DFT results

Al2GaIn3Sb6 (P-4m2), ε_biax = +2% in the (001) plane
functional: r2SCAN
remark: doubtful
strain-induced change in total energy: 5.706 meV atom⁻¹

6H-SiC (P63mc), +2.4% biaxial strain in the (11-20) plane, other dimensions held
functional: EDIP (force field)
strain-induced change in total energy: 20.48 meV atom⁻¹
average in-plane stress (tensile positive): 12.83 GPa